Computed values

An O atom (bonded to 2 In, 1 Ga and 1 Zn; 2.34 Å from the defect) at interstitial H (charge +1; as a hydroxyl; nearest metals Zn at 2.3 Å, Ga at 2.5 Å, Zn at 2.5 Å, In at 2.7 Å and Ga at 2.9 Å) in amorphous In-Ga-Zn oxide (In:Ga:Zn = 2:1:2) was studied in HSE06 on r2SCAN geometries (remark: such values missed their lab check; a learned potential made the glass), where its oxygen-17 quadrupolar coupling C_Q equals 2.38 MHz.
Within HSE06 on r2SCAN geometries, an O atom (bonded to 1 In, 1 Ga and 1 Zn; 3.66 Å from the defect) at interstitial H (charge -1; as a hydroxyl; nearest metals In at 2.6 Å, In at 2.7 Å, In at 2.8 Å, Zn at 3.2 Å and In at 3.2 Å) in amorphous In-Ga-Zn-O (In:Ga:Zn = 4:1:1) (remark: such values missed their lab check; a learned potential made the glass; it may ionize in a larger cell; metals trap two of the electrons, and in HSE06 such forms are almost never as stable as charge +1) is found to have an oxygen-17 quadrupolar coupling C_Q of 5.87 MHz.
An O atom (bonded to 3 Ga at 1.83 to 2.00 Å) in amorphous oxide of In and Ga in the atomic ratio 1:1 (defect-free, quenched sample 5) was studied in HSE06 on r2SCAN geometries (remark: such values missed their lab check; a learned potential made the glass), where its oxygen-17 quadrupolar coupling C_Q equals 5.45 MHz.
An O atom (bonded to 1 In, 1 Ga and 1 Zn; 3.22 Å from the defect) at interstitial H (charge -1; as H on metal; nearest metals Zn at 1.6 Å, Zn at 1.7 Å, Zn at 2.9 Å, Zn at 3.1 Å and Zn at 3.2 Å) in amorphous In-Ga-Zn-O (In:Ga:Zn = 1:3:6) was studied in HSE06 on r2SCAN geometries (remark: such values missed their lab check; a learned potential made the glass; usually not the lowest form at this charge; includes a lasting rearrangement of the glass), where its oxygen-17 quadrupolar coupling C_Q equals 6.37 MHz.
An O atom (bonded to 2 In and 1 Zn; 3.75 Å from the defect) at an O vacancy holding one H (charge -1; as H on metal; the missing O was bonded to 2 In and 2 Zn; nearest metals Zn at 1.7 Å, In at 1.8 Å, Zn at 2.0 Å, In at 2.4 Å and In at 3.5 Å) in amorphous In-Ga-Zn-O (In:Ga:Zn = 2:1:3) was studied in r2SCAN (remark: such values missed their lab check; a learned potential made the glass; it may ionize in a larger cell; metals trap two of the electrons, and in HSE06 such forms are almost never as stable as charge +1), where its oxygen-17 quadrupolar coupling C_Q equals -4.91 MHz and its asymmetry ηQ of the quadrupole coupling tensor equals 0.77.
An O atom (bonded to 4 Zn; 3.25 Å from the defect) at interstitial H (charge +1; as a hydroxyl; nearest metals Zn at 2.2 Å, Ga at 2.5 Å, Zn at 2.5 Å, Zn at 2.9 Å and Ga at 3.0 Å) in amorphous oxide of Ga and Zn in the atomic ratio 1:2 was studied in LAK on r2SCAN geometries (remark: such values missed their lab check; a learned potential made the glass), where its oxygen-17 quadrupolar coupling C_Q equals 2.96 MHz.
Within HSE06 on r2SCAN geometries, an O atom (bonded to 4 In; 3.91 Å from the defect) at interstitial H (charge +1; as a hydroxyl; nearest metals In at 2.6 Å, In at 2.7 Å, In at 2.8 Å, In at 2.9 Å and In at 3.0 Å) in amorphous oxide of In and Zn in the atomic ratio 2:1 (remark: such values missed their lab check; a learned potential made the glass) is found to have an oxygen-17 quadrupolar coupling C_Q of 2.00 MHz.
An O atom (bonded to 1 In and 2 Ga at 1.86 to 2.15 Å) in amorphous In-Ga oxide (In:Ga = 1:2) (defect-free, quenched sample 5) was studied in r2SCAN (remark: such values missed their lab check; a learned potential made the glass; the sign means little, as η is near 1), where its oxygen-17 quadrupolar coupling C_Q equals 4.88 MHz and its asymmetry ηQ of the quadrupole coupling tensor equals 0.90.
An O atom (bonded to 4 In; 3.02 Å from the defect) at an O vacancy (charge 0; the missing O was bonded to 2 In and 1 Zn; nearest metals In at 1.2 Å, In at 2.1 Å, Zn at 2.2 Å, Zn at 3.1 Å and In at 3.4 Å) in amorphous In-Zn oxide (In:Zn = 5:1) was studied in r2SCAN (remark: such values missed their lab check; a learned potential made the glass), where its oxygen-17 quadrupolar coupling C_Q equals 1.77 MHz and its asymmetry ηQ of the quadrupole coupling tensor equals 0.65.
An O atom (bonded to 3 In and 1 Ga; 3.47 Å from the defect) at an O vacancy holding one H (charge -1; as H on metal; the missing O was bonded to 4 In; nearest metals In at 1.7 Å, In at 2.3 Å, In at 2.4 Å, In at 2.7 Å and In at 3.2 Å) in amorphous In-Ga oxide (In:Ga = 3:1) was studied in r2SCAN (remark: such values missed their lab check; a learned potential made the glass; it may ionize in a larger cell; metals trap two of the electrons, and in HSE06 such forms are almost never as stable as charge +1), where its oxygen-17 quadrupolar coupling C_Q equals -2.02 MHz and its asymmetry ηQ of the quadrupole coupling tensor equals 0.84.
Within r2SCAN, an O atom (bonded to 1 In, 2 Ga and 1 Zn; to 1 In and 3 Ga without the defect; 2.59 Å from the defect) at an O vacancy with one H 3.9 Å away (charge -1; as H on metal; the missing O was bonded to 1 In, 2 Ga and 1 Zn; the metals nearest to the vacant site are Zn at 1.5 Å, Ga at 1.8 Å, Ga at 2.1 Å, Zn at 2.6 Å and In at 3.6 Å) in amorphous In-Ga-Zn oxide (In:Ga:Zn = 2:3:1) (remark: such values missed their lab check; a learned potential made the glass; metals trap two of the electrons, and in HSE06 such forms are almost never as stable as charge +1; the sign means little, as η is near 1) is found to have an oxygen-17 quadrupolar coupling C_Q of 4.39 MHz and an asymmetry ηQ of the quadrupole coupling tensor of 0.93.
An O atom (bonded to 2 In and 1 Zn; 2.43 Å from the defect) at interstitial H (charge -1; as H on metal; nearest metals Zn at 1.6 Å, Zn at 1.9 Å, In at 2.2 Å, Zn at 3.0 Å and In at 3.4 Å) in amorphous In-Zn oxide (In:Zn = 1:2) was studied in HSE06 on r2SCAN geometries (remark: such values missed their lab check; a learned potential made the glass; usually not the lowest form at this charge), where its oxygen-17 quadrupolar coupling C_Q equals 4.91 MHz.
An O atom (bonded to 2 Ga and 1 Zn; 2.92 Å from the defect) at interstitial H (charge -1; as a hydroxyl; nearest metals Zn at 2.5 Å, Ga at 2.5 Å, Ga at 2.5 Å, Ga at 2.6 Å and Ga at 2.8 Å) in amorphous Ga-Zn oxide (Ga:Zn = 5:1) was studied in LAK on r2SCAN geometries (remark: such values missed their lab check; a learned potential made the glass; metals trap two of the electrons; includes a lasting rearrangement of the glass), where its oxygen-17 quadrupolar coupling C_Q equals 4.78 MHz.
An O atom (bonded to 2 In, 1 Ga and 1 Zn; 2.70 Å from the defect) at interstitial H (charge -1; as H on metal; nearest metals Ga at 1.6 Å, In at 2.9 Å, In at 3.1 Å, Zn at 3.2 Å and In at 3.3 Å) in amorphous In-Ga-Zn-O (In:Ga:Zn = 10:1:1) was studied in HSE06 on r2SCAN geometries (remark: such values missed their lab check; a learned potential made the glass; the structure isn't a minimum in HSE06; usually not the lowest form at this charge), where its oxygen-17 quadrupolar coupling C_Q equals -1.78 MHz.
An O atom (bonded to 3 Ga; 3.47 Å from the defect) at interstitial H (charge -1; as H on metal; nearest metals Ga at 1.7 Å, Zn at 1.9 Å, Zn at 2.6 Å, Ga at 3.1 Å and Ga at 3.3 Å) in amorphous In-Ga-Zn-O (In:Ga:Zn = 1:4:1) was studied in r2SCAN (remark: such values missed their lab check; a learned potential made the glass; usually not the lowest form at this charge), where its oxygen-17 quadrupolar coupling C_Q equals 5.85 MHz and its asymmetry ηQ of the quadrupole coupling tensor equals 0.28.
An O atom (bonded to 1 In and 3 Zn at 1.91 to 2.18 Å) in amorphous oxide of In and Zn in the atomic ratio 1:5 (defect-free, quenched sample 4) was studied in r2SCAN (remark: such values missed their lab check; a learned potential made the glass), where its oxygen-17 quadrupolar coupling C_Q equals 2.06 MHz and its asymmetry ηQ of the quadrupole coupling tensor equals 0.65.
Within r2SCAN, an O atom (bonded to 1 In and 2 Ga at 1.88 to 2.01 Å) in amorphous oxide of In and Ga in the atomic ratio 1:5 (defect-free, quenched sample 7) (remark: such values missed their lab check; a learned potential made the glass) is found to have an oxygen-17 quadrupolar coupling C_Q of 5.08 MHz and an asymmetry ηQ of the quadrupole coupling tensor of 0.71.
Within LAK on r2SCAN geometries, an O atom (bonded to 1 Ga and 3 Zn; 3.32 Å from the defect) at interstitial H (charge -1; as a hydroxyl; nearest metals Zn at 2.3 Å, Zn at 2.4 Å, Zn at 2.6 Å, Ga at 2.6 Å and Zn at 2.6 Å) in amorphous oxide of Ga and Zn in the atomic ratio 1:5 (remark: such values missed their lab check; a learned potential made the glass; metals trap two of the electrons, and in HSE06 such forms are almost never as stable as charge +1; includes a lasting rearrangement of the glass) is found to have an oxygen-17 quadrupolar coupling C_Q of -1.16 MHz.
Within r2SCAN, an O atom (bonded to 2 In, 1 Ga and 1 Zn; 3.11 Å from the defect) at an O vacancy with one H 3.0 Å away (charge -1; as H on metal; the missing O was bonded to 1 Ga and 2 Zn; the metals nearest to the vacant site are Ga at 1.6 Å, Zn at 1.7 Å, Zn at 2.0 Å, Zn at 3.0 Å and Zn at 3.2 Å) in amorphous In-Ga-Zn-O (In:Ga:Zn = 5:1:3) (remark: such values missed their lab check; a learned potential made the glass; it may ionize in a larger cell; metals trap two of the electrons, and in HSE06 such forms are almost never as stable as charge +1) is found to have an oxygen-17 quadrupolar coupling C_Q of -1.64 MHz and an asymmetry ηQ of the quadrupole coupling tensor of 0.88.
Within HSE06 on r2SCAN geometries, an O atom (neighbours Zn at 1.95 Å (which has 4 O), Zn at 1.98 Å (3 O), In at 2.08 Å (5 O), Zn at 2.23 Å (5 O); 2.74 Å from the defect) at an O vacancy with one H 4.2 Å away (charge -1; as H on metal; the missing O was bonded to 2 In, 1 Ga and 1 Zn; the metals nearest to the vacant site are In at 1.6 Å, In at 2.0 Å, Zn at 2.2 Å, Ga at 3.3 Å and Ga at 3.4 Å) in amorphous InGaZnO4 (remark: such values missed their lab check; a learned potential made the glass; metals trap two of the electrons, and in HSE06 such forms are almost never as stable as charge +1) is found to have an oxygen-17 quadrupolar coupling C_Q of 2.34 MHz and an asymmetry ηQ of the quadrupole coupling tensor of 0.78.
Within r2SCAN, an O atom (bonded to 2 In and 1 Ga; 2.63 Å from the defect) at an O vacancy holding one H (charge +1; as H on metal; the missing O was bonded to 2 In and 2 Ga; nearest metals In at 1.9 Å, Ga at 2.0 Å, In at 2.1 Å, Ga at 2.9 Å and Ga at 3.6 Å) in amorphous oxide of In and Ga in the atomic ratio 2:1 (remark: such values missed their lab check; a learned potential made the glass; includes a lasting rearrangement of the glass) is found to have an oxygen-17 quadrupolar coupling C_Q of 5.04 MHz and an asymmetry ηQ of the quadrupole coupling tensor of 0.04.
Within LAK on r2SCAN geometries, an O atom (bonded to 3 Ga; 2.72 Å from the defect) at interstitial H (charge -1; as H on metal; nearest metals Ga at 1.6 Å, Ga at 3.3 Å, Ga at 3.4 Å, Ga at 3.5 Å and Ga at 3.5 Å) in amorphous oxide of Ga and Zn in the atomic ratio 2:1 (remark: such values missed their lab check; a learned potential made the glass; usually not the lowest form at this charge) is found to have an oxygen-17 quadrupolar coupling C_Q of 5.93 MHz.
Within r2SCAN, an O atom (bonded to 3 In and 1 Zn; 3.31 Å from the defect) at interstitial H (charge -1; as H on metal; nearest metals Ga at 1.8 Å, In at 1.9 Å, Zn at 3.0 Å, In at 3.4 Å and In at 3.4 Å) in amorphous In-Ga-Zn-O (In:Ga:Zn = 3:1:1) (remark: such values missed their lab check; a learned potential made the glass; usually not the lowest form at this charge) is found to have an oxygen-17 quadrupolar coupling C_Q of -1.99 MHz and an asymmetry ηQ of the quadrupole coupling tensor of 0.13.
Within r2SCAN, an O atom (bonded to 2 In and 1 Zn at 1.96 to 2.07 Å) in amorphous In-Ga-Zn-O (In:Ga:Zn = 1:1:2) (defect-free, quenched sample 8) (remark: such values missed their lab check; a learned potential made the glass) is found to have an oxygen-17 quadrupolar coupling C_Q of 3.80 MHz and an asymmetry ηQ of the quadrupole coupling tensor of 0.28.